DFT results

At the r²SCAN level, pyrochlore Lu2Ti2O7 (space group Fd-3m) shows a density-of-states mass of conduction electrons of 1.3 m0, an effective DOS N$_{c}$ (T = 300 K) of 3.5e+19 cm⁻³, a gap to the next-higher conduction band of 0.10 eV, a hole effective mass of 1.4 m0, a m$_{dh}$* of 4.8 m0 and an effective DOS N$_{v}$ (T = 300 K) of 2.7e+20 cm⁻³. According to r²SCAN, RbTl(SO4)2 (space group R32) has a V$_{zz}$(S) of -2.79 ×10²¹ V/m², an EFG asymmetry parameter η at the S site of 0.00, a size of the S NMR quadrupolar coupling C$_{Q}$ of 4.68 MHz and a highest-frequency S NQR line of 2.34 MHz.